Computed values

Ag2GeTe3 (space group Imm2, no. 44), (1 0 0) surface, slab thickness = 8.9 Å; DFT (PBEsol); density of states within about 0.2 eV of the Fermi level 0.120 states/eV per atom
Cu3AsSe4 (space group I-42m, no. 121), vanadium-on-Cu substitution (site 2 of 2), x_V = 6.67%; r2SCAN+SOC; density of states within about 0.4 eV of the Fermi level 0.365 states/eV per atom
K2NiF4-type Ca2SiO4 (space group I4/mmm, no. 139), Co-on-Si substitution (CoSi), on 1 of 5 sublattice sites; r2SCAN+rVV10; net spin moment of the cell 5 μB; largest spin moment on one atom 3.155 μB
Au8Ge (space group I4/mmm, no. 139), (1 1 0) surface, slab thickness = 6.2 Å; DFT-LDA (remark: doubtful: it includes the strain energy of another functional's geometry); surface energy 1.63 J/m2
Ga3P2As (space group Cc, no. 9), neutral antisite As on the P sublattice (AsP) (site 1 of 2), 36-atom supercell; DD-RSH-CAM; calculated widest gap near the Fermi level 2.157 eV; calculated gap between filled and empty levels 2.157 eV
Sr2Zn2Sb2O (space group P63/mmc), neutral Sr vacancy (3-fold site), 42-atom cell; DFT (r2SCAN) (remark: doubtful: the moment doesn't fit the electron count, so bands are partly filled on this k-mesh); calculated widest gap near the Fermi level 0.836 eV; calculated gap between filled and empty levels 0.000 eV
Ba2SrTeO6 (space group R-3, no. 148), Y-on-Ba substitution (YBa), on 1 of 8 sublattice sites; DFT (r2SCAN) (remark: doubtful: the result may have an error that comes from the set-up or the analysis); mean distance from the doped site to its 9 nearest neighbours 2.720 Å
Sc2MnRh3 (space group P-3m1, no. 164), (10-10) surface, slab thickness = 11.5 Å; hybrid DFT (HSE06); density of states within about 0.2 eV of the Fermi level 0.293 states/eV per atom; spin polarisation near the Fermi level -14.94 %; largest spin moment on one atom 4.312 μB